monoclinic palladium aluminum oxide Pd2Al2O7 in C2/m, temperature: 300; HSE06; lattice thermal conductivity in its best direction at 300 K by the Boltzmann equation in HSE06: 79.41 W/(m K); mean lattice thermal conductivity with one isotope of each element at 300 K by the Boltzmann equation in HSE06: 38.79 W/(m K); share of the heat-carrying phonons' scattering that is by four-phonon collisions at 300 K by the Boltzmann equation in HSE06: 3.4 %; free path beyond which half of the heat is carried at 300 K by the Boltzmann equation in HSE06: 88.5 nm; lattice thermal conductivity along a at 300 K by the Boltzmann equation in HSE06: 7.52 W/(m K); lattice thermal conductivity along b at 300 K by the Boltzmann equation in HSE06: 79.41 W/(m K)
orthorhombic potassium cuprate(III) in Cmcm, temperature: 300; HSE06; lattice thermal conductivity in its best direction at 300 K by the Boltzmann equation in HSE06: 14.77 W/(m K); mean lattice thermal conductivity with one isotope of each element at 300 K by the Boltzmann equation in HSE06: 6.54 W/(m K); share of the heat-carrying phonons' scattering that is by four-phonon collisions at 300 K by the Boltzmann equation in HSE06: 16.6 %; free path beyond which half of the heat is carried at 300 K by the Boltzmann equation in HSE06: 8.0 nm; lattice thermal conductivity along a at 300 K by the Boltzmann equation in HSE06: 1.78 W/(m K); lattice thermal conductivity along b at 300 K by the Boltzmann equation in HSE06: 2.79 W/(m K)
orthorhombic calcium copper platinum oxide CaCuPt2O6 in Cmmm, temperature: 300; HSE06 (remark: without scattering by spins); lattice thermal conductivity in its best direction at 300 K by the Boltzmann equation in HSE06: 70.06 W/(m K); mean lattice thermal conductivity with one isotope of each element at 300 K by the Boltzmann equation in HSE06: 46.58 W/(m K); lattice thermal conductivity along a at 300 K by the Boltzmann equation in HSE06: 37.87 W/(m K); lattice thermal conductivity along b at 300 K by the Boltzmann equation in HSE06: 28.94 W/(m K); lattice thermal conductivity along c at 300 K by the Boltzmann equation in HSE06: 70.06 W/(m K)
monoclinic lithium barium tungsten oxide Li2BaW2O8 in C2/c, temperature: 300; HSE06; lattice thermal conductivity in its best direction at 300 K by the Boltzmann equation in HSE06: 2.01 W/(m K); mean lattice thermal conductivity with one isotope of each element at 300 K by the Boltzmann equation in HSE06: 1.59 W/(m K); share of the heat-carrying phonons' scattering that is by four-phonon collisions at 300 K by the Boltzmann equation in HSE06: 14.1 %; free path beyond which half of the heat is carried at 300 K by the Boltzmann equation in HSE06: 26.8 nm; lattice thermal conductivity along a at 300 K by the Boltzmann equation in HSE06: 1.38 W/(m K); lattice thermal conductivity along b at 300 K by the Boltzmann equation in HSE06: 1.39 W/(m K)
cubic ordered BeSe0.25S0.75 in P-43m, temperature: 300; HSE06; lattice thermal conductivity in its best direction at 300 K by the Boltzmann equation in HSE06: 78.06 W/(m K); mean lattice thermal conductivity with one isotope of each element at 300 K by the Boltzmann equation in HSE06: 94.83 W/(m K); share of the heat-carrying phonons' scattering that is by four-phonon collisions at 300 K by the Boltzmann equation in HSE06: 3.9 %; free path beyond which half of the heat is carried at 300 K by the Boltzmann equation in HSE06: 277.1 nm; lattice thermal conductivity along a at 300 K by the Boltzmann equation in HSE06: 78.06 W/(m K); lattice thermal conductivity along b at 300 K by the Boltzmann equation in HSE06: 78.06 W/(m K)
trigonal praseodymium oxysulfide in P-3m1, temperature: 300; HSE06; lattice thermal conductivity in its best direction at 300 K by the Boltzmann equation in HSE06: 14.78 W/(m K); mean lattice thermal conductivity with one isotope of each element at 300 K by the Boltzmann equation in HSE06: 13.14 W/(m K); share of the heat-carrying phonons' scattering that is by four-phonon collisions at 300 K by the Boltzmann equation in HSE06: 4.0 %; free path beyond which half of the heat is carried at 300 K by the Boltzmann equation in HSE06: 71.0 nm; lattice thermal conductivity along a at 300 K by the Boltzmann equation in HSE06: 14.78 W/(m K); lattice thermal conductivity along b at 300 K by the Boltzmann equation in HSE06: 14.78 W/(m K)
orthorhombic strontium copper platinum oxide SrCuPt2O6 in Cmmm, temperature: 300; HSE06 (remark: without scattering by spins); lattice thermal conductivity in its best direction at 300 K by the Boltzmann equation in HSE06: 62.34 W/(m K); mean lattice thermal conductivity with one isotope of each element at 300 K by the Boltzmann equation in HSE06: 43.44 W/(m K); lattice thermal conductivity along a at 300 K by the Boltzmann equation in HSE06: 36.18 W/(m K); lattice thermal conductivity along b at 300 K by the Boltzmann equation in HSE06: 29.22 W/(m K); lattice thermal conductivity along c at 300 K by the Boltzmann equation in HSE06: 62.34 W/(m K)
orthorhombic magnesium beryllium sulfide MgBeS2 in Pca21; HSE06; lattice thermal conductivity in its best direction at 300 K by the Boltzmann equation in HSE06: 18.58 W/(m K)
tetragonal MgAl2SiN4 in I-42m, temperature: 300; HSE06; lattice thermal conductivity in its best direction at 300 K by the Boltzmann equation in HSE06: 124.24 W/(m K); mean lattice thermal conductivity with one isotope of each element at 300 K by the Boltzmann equation in HSE06: 129.44 W/(m K); share of the heat-carrying phonons' scattering that is by four-phonon collisions at 300 K by the Boltzmann equation in HSE06: 1.8 %; free path beyond which half of the heat is carried at 300 K by the Boltzmann equation in HSE06: 169.3 nm; lattice thermal conductivity along a at 300 K by the Boltzmann equation in HSE06: 124.24 W/(m K); lattice thermal conductivity along b at 300 K by the Boltzmann equation in HSE06: 124.24 W/(m K)
orthorhombic CsZn2GeP3 in Ama2, temperature: 300; HSE06; lattice thermal conductivity in its best direction at 300 K by the Boltzmann equation in HSE06: 3.15 W/(m K); mean lattice thermal conductivity with one isotope of each element at 300 K by the Boltzmann equation in HSE06: 3.02 W/(m K); share of the heat-carrying phonons' scattering that is by four-phonon collisions in HSE06 at 300 K: 8 %; free path beyond which half of the heat is carried at 300 K by the Boltzmann equation in HSE06: 48.9 nm; lattice thermal conductivity along a at 300 K by the Boltzmann equation in HSE06: 2.77 W/(m K); lattice thermal conductivity along b at 300 K by the Boltzmann equation in HSE06: 3.15 W/(m K)
YCuO2 in P-6m2, temperature: 300; HSE06; lattice thermal conductivity in its best direction at 300 K by the Boltzmann equation in HSE06: 18.64 W/(m K); mean lattice thermal conductivity with one isotope of each element at 300 K by the Boltzmann equation in HSE06: 12.89 W/(m K); share of the heat-carrying phonons' scattering that is by four-phonon collisions at 300 K by the Boltzmann equation in HSE06: 10.3 %; free path beyond which half of the heat is carried at 300 K by the Boltzmann equation in HSE06: 58.3 nm; lattice thermal conductivity along a at 300 K by the Boltzmann equation in HSE06: 9.87 W/(m K); lattice thermal conductivity along b at 300 K by the Boltzmann equation in HSE06: 9.87 W/(m K)
spinel manganese chromite, temperature: 300, grain: 20; HSE06 (remark: without scattering by spins); lattice thermal conductivity in its best direction at 300 K by the Boltzmann equation in HSE06: 37.05 W/(m K); mean lattice thermal conductivity with one isotope of each element at 300 K by the Boltzmann equation in HSE06: 37.42 W/(m K); lattice thermal conductivity along a at 300 K by the Boltzmann equation in HSE06: 37.05 W/(m K); lattice thermal conductivity along b at 300 K by the Boltzmann equation in HSE06: 37.05 W/(m K); lattice thermal conductivity along c at 300 K by the Boltzmann equation in HSE06: 37.05 W/(m K)
hexagonal Bi3(TeO6)(BO3) in P63; HSE06; lattice thermal conductivity in its best direction at 300 K by the Boltzmann equation in HSE06: 2.20 W/(m K)
orthorhombic sodium platinum oxide Na2PtO2 in Immm, temperature: 300; HSE06; lattice thermal conductivity in its best direction at 300 K by the Boltzmann equation in HSE06: 48.29 W/(m K); mean lattice thermal conductivity with one isotope of each element at 300 K by the Boltzmann equation in HSE06: 21.32 W/(m K); share of the heat-carrying phonons' scattering that is by four-phonon collisions at 300 K by the Boltzmann equation in HSE06: 13.3 %; free path beyond which half of the heat is carried at 300 K by the Boltzmann equation in HSE06: 57.3 nm; lattice thermal conductivity along a at 300 K by the Boltzmann equation in HSE06: 8.24 W/(m K); lattice thermal conductivity along b at 300 K by the Boltzmann equation in HSE06: 48.29 W/(m K)
tetragonal zinc beryllium telluride ZnBe4Te5 in I-4m2, temperature: 300; HSE06; lattice thermal conductivity in its best direction at 300 K by the Boltzmann equation in HSE06: 31.28 W/(m K); mean lattice thermal conductivity with one isotope of each element at 300 K by the Boltzmann equation in HSE06: 31.65 W/(m K); share of the heat-carrying phonons' scattering that is by four-phonon collisions at 300 K by the Boltzmann equation in HSE06: 9.0 %; free path beyond which half of the heat is carried at 300 K by the Boltzmann equation in HSE06: 108.2 nm; lattice thermal conductivity along a at 300 K by the Boltzmann equation in HSE06: 31.28 W/(m K); lattice thermal conductivity along b at 300 K by the Boltzmann equation in HSE06: 31.28 W/(m K)
trigonal Li-Lu-Pt-Be compound LiLuPt3Be13 in P3m1, temperature: 300; HSE06; lattice thermal conductivity in its best direction at 300 K by the Boltzmann equation in HSE06: 6.46 W/(m K); mean lattice thermal conductivity with one isotope of each element at 300 K by the Boltzmann equation in HSE06: 5.65 W/(m K); share of the heat-carrying phonons' scattering that is by four-phonon collisions at 300 K by the Boltzmann equation in HSE06: 5.8 %; free path beyond which half of the heat is carried at 300 K by the Boltzmann equation in HSE06: 47.8 nm; lattice thermal conductivity along a at 300 K by the Boltzmann equation in HSE06: 6.46 W/(m K); lattice thermal conductivity along b at 300 K by the Boltzmann equation in HSE06: 6.46 W/(m K)
hexagonal Ge9O3N10 in P63/m, temperature: 300; HSE06; lattice thermal conductivity in its best direction at 300 K by the Boltzmann equation in HSE06: 59.40 W/(m K); mean lattice thermal conductivity with one isotope of each element at 300 K by the Boltzmann equation in HSE06: 28.74 W/(m K); share of the heat-carrying phonons' scattering that is by four-phonon collisions at 300 K by the Boltzmann equation in HSE06: 5.5 %; free path beyond which half of the heat is carried at 300 K by the Boltzmann equation in HSE06: 75.7 nm; lattice thermal conductivity along a at 300 K by the Boltzmann equation in HSE06: 9.79 W/(m K); lattice thermal conductivity along b at 300 K by the Boltzmann equation in HSE06: 9.79 W/(m K)
LaTa3O6 in P6322, temperature: 300; HSE06; lattice thermal conductivity in its best direction at 300 K by the Boltzmann equation in HSE06: 37.02 W/(m K); mean lattice thermal conductivity with one isotope of each element at 300 K by the Boltzmann equation in HSE06: 27.38 W/(m K); share of the heat-carrying phonons' scattering that is by four-phonon collisions at 300 K by the Boltzmann equation in HSE06: 3.1 %; free path beyond which half of the heat is carried at 300 K by the Boltzmann equation in HSE06: 66.9 nm; lattice thermal conductivity along a at 300 K by the Boltzmann equation in HSE06: 37.02 W/(m K); lattice thermal conductivity along b at 300 K by the Boltzmann equation in HSE06: 37.02 W/(m K)
Cs4BaSr3As4O12 in R3, temperature: 300; HSE06; lattice thermal conductivity in its best direction at 300 K by the Boltzmann equation in HSE06: 0.43 W/(m K); mean lattice thermal conductivity with one isotope of each element at 300 K by the Boltzmann equation in HSE06: 0.42 W/(m K); share of the heat-carrying phonons' scattering that is by four-phonon collisions at 300 K by the Boltzmann equation in HSE06: 19.7 %; free path beyond which half of the heat is carried at 300 K by the Boltzmann equation in HSE06: 8.3 nm; lattice thermal conductivity along a at 300 K by the Boltzmann equation in HSE06: 0.43 W/(m K); lattice thermal conductivity along b at 300 K by the Boltzmann equation in HSE06: 0.43 W/(m K)
trigonal BaAgCuSiTe4 in P31, temperature: 300; HSE06; lattice thermal conductivity in its best direction at 300 K by the Boltzmann equation in HSE06: 0.58 W/(m K); mean lattice thermal conductivity with one isotope of each element at 300 K by the Boltzmann equation in HSE06: 0.57 W/(m K); share of the heat-carrying phonons' scattering that is by four-phonon collisions at 300 K by the Boltzmann equation in HSE06: 11.3 %; free path beyond which half of the heat is carried at 300 K by the Boltzmann equation in HSE06: 32.5 nm; lattice thermal conductivity along a at 300 K by the Boltzmann equation in HSE06: 0.58 W/(m K); lattice thermal conductivity along b at 300 K by the Boltzmann equation in HSE06: 0.58 W/(m K)
trigonal LaZnSiH in P3m1, temperature: 300; HSE06; lattice thermal conductivity in its best direction at 300 K by the Boltzmann equation in HSE06: 8.40 W/(m K); mean lattice thermal conductivity with one isotope of each element at 300 K by the Boltzmann equation in HSE06: 7.98 W/(m K); share of the heat-carrying phonons' scattering that is by four-phonon collisions at 300 K by the Boltzmann equation in HSE06: 8.9 %; free path beyond which half of the heat is carried at 300 K by the Boltzmann equation in HSE06: 59.1 nm; lattice thermal conductivity along a at 300 K by the Boltzmann equation in HSE06: 8.40 W/(m K); lattice thermal conductivity along b at 300 K by the Boltzmann equation in HSE06: 8.40 W/(m K)
monoclinic W4SiO12 in C2/c, temperature: 300; HSE06 (remark: without scattering by spins, k-mesh untested); lattice thermal conductivity in its best direction at 300 K by the Boltzmann equation in HSE06: 2.51 W/(m K); mean lattice thermal conductivity with one isotope of each element at 300 K by the Boltzmann equation in HSE06: 2.38 W/(m K); lattice thermal conductivity along a at 300 K by the Boltzmann equation in HSE06: 2.44 W/(m K); lattice thermal conductivity along b at 300 K by the Boltzmann equation in HSE06: 2.42 W/(m K); lattice thermal conductivity along c at 300 K by the Boltzmann equation in HSE06: 2.19 W/(m K)
3R-copper indium oxide, temperature: 300, grain: 50; HSE06; lattice thermal conductivity in its best direction at 300 K by the Boltzmann equation in HSE06: 42.03 W/(m K); mean lattice thermal conductivity with one isotope of each element at 300 K by the Boltzmann equation in HSE06: 32.64 W/(m K); share of the heat-carrying phonons' scattering that is by four-phonon collisions at 300 K by the Boltzmann equation in HSE06: 7.5 %; free path beyond which half of the heat is carried at 300 K by the Boltzmann equation in HSE06: 182.5 nm; lattice thermal conductivity along a at 300 K by the Boltzmann equation in HSE06: 26.91 W/(m K); lattice thermal conductivity along b at 300 K by the Boltzmann equation in HSE06: 26.91 W/(m K)
NiPd2O3 in Cccm, temperature: 300; HSE06 (remark: without scattering by spins); lattice thermal conductivity in its best direction at 300 K by the Boltzmann equation in HSE06: 45.88 W/(m K); mean lattice thermal conductivity with one isotope of each element at 300 K by the Boltzmann equation in HSE06: 45.71 W/(m K); lattice thermal conductivity along a at 300 K by the Boltzmann equation in HSE06: 45.88 W/(m K); lattice thermal conductivity along b at 300 K by the Boltzmann equation in HSE06: 36.12 W/(m K); lattice thermal conductivity along c at 300 K by the Boltzmann equation in HSE06: 45.40 W/(m K)